Calculations on Fe<sub>4</sub>V<sub>3</sub> [I4/mmm] ((001) biaxial strain, ε = -1%) with PET-OMat-S (machine-learned potential) yield an energy relative to the unstrained structure of 2.263 meV/atom and a mean in-plane stress (negative in compression) of -2.977 GPa.

Calculations on SrCaTe4 [P4/nbm] (+1.6% uniaxial strain along [110]) with PET-OMat-S (machine-learned potential) yield an energy relative to the unstrained structure of 2.132 meV/atom and a longitudinal stress in uniaxial tension (+) or compression (−) of 1.256 GPa.

With MACE-MPA-0 (machine-learned potential), we obtain for Y<sub>2</sub>LaO<sub>4</sub> [Cmcm] (+1.5% biaxial (001) strain at constant perpendicular cell length) an energy relative to the unstrained structure of 6.198 meV/atom and a mean in-plane stress (negative in compression) of 4.215 GPa.

With MS2, we obtain for Mo<sub>2</sub>W<sub>3</sub> [Fmmm] (uniaxial strain ε = +1.5% along [001]) (remark: doubtful) an energy relative to the unstrained structure of 3.853 meV/atom.

Calculations on SnFeNbLi [F-43m] (+1% biaxial (001) strain at constant perpendicular cell length) with PET-OMat-S (machine-learned potential) yield an energy relative to the unstrained structure of 2.912 meV/atom and a mean in-plane stress (negative in compression) of 3.100 GPa.

Calculations on chalcopyrite AgAlS2 [I-42d] (-1% biaxial strain in the (100) plane) with BEEF-vdW yield an energy relative to the unstrained structure of 0.926 meV/atom and a mean in-plane stress (negative in compression) of -0.642 GPa.

Calculations on Ni<sub>4</sub>Fe<sub>3</sub>Co [P4/mmm] (shear strain of +4.5% between the [100] and [001] directions) with PET-OMat-S (machine-learned potential) yield an energy relative to the unstrained structure of 8.600 meV/atom and a tangential stress of 5.531 GPa.

With PET-OMAD-S (machine-learned potential), we obtain for orthorhombic-I ZrO2 [Pbca] (-0.8% biaxial strain in the (001) plane) an energy relative to the unstrained structure of 1.559 meV/atom and a mean in-plane stress (negative in compression) of -2.811 GPa.

Calculations on AlAuSc [P-62c] ((10-10) biaxial strain, ε = -1.6%) with DFT-r2SCAN (remark: doubtful: the k-mesh, or the interpolation on it, may be too coarse) yield an energy relative to the unstrained structure of 5.625 meV/atom.

Calculations on Sr<sub>3</sub>SiO [Imma] ((100) biaxial strain, ε = +0.5%) with DFT-r2SCAN yield an energy relative to the unstrained structure of 0.414 meV/atom and a mean in-plane stress (negative in compression) of 0.581 GPa.

Calculations on In<sub>8</sub>As<sub>7</sub>Sb [R3] (uniaxial strain ε = -3% along [11-20]) with DFT-PBEsol yield an energy relative to the unstrained structure of 5.067 meV/atom and a longitudinal stress in uniaxial tension (+) or compression (−) of -1.938 GPa.

With PET-OMat-S (machine-learned potential), we obtain for HfAg<sub>2</sub>Rb<sub>2</sub>Te<sub>4</sub> [C2/m] (+2% biaxial (001) strain at constant perpendicular cell length) an energy relative to the unstrained structure of 5.256 meV/atom and a mean in-plane stress (negative in compression) of 1.239 GPa.

Calculations on Hf<sub>4</sub>CN<sub>3</sub> [C2/c] (shear strain of +3% between the [010] and [100] directions) with PET-OMAD-S (machine-learned potential) yield an energy relative to the unstrained structure of 5.469 meV/atom and a tangential stress of 4.949 GPa.

Calculations on NbIr [P4/mmm] (-2.4% biaxial strain in the (100) plane, other dimensions held) with PET-MAD-S 1.6 (machine-learned potential) yield an energy relative to the unstrained structure of 30.74 meV/atom and a mean in-plane stress (negative in compression) of -13.32 GPa.

Calculations on InSe [I4/mmm] ((001) biaxial strain, ε = +0.5%) with PET-OMat-S (machine-learned potential) yield an energy relative to the unstrained structure of 0.360 meV/atom and a mean in-plane stress (negative in compression) of 0.448 GPa.

With PET-OMat-S (machine-learned potential), we obtain for GeSb<sub>2</sub>Te<sub>4</sub> [R-3m] ((0001) biaxial strain, ε = +3%) an energy relative to the unstrained structure of 6.278 meV/atom and a mean in-plane stress (negative in compression) of 1.107 GPa.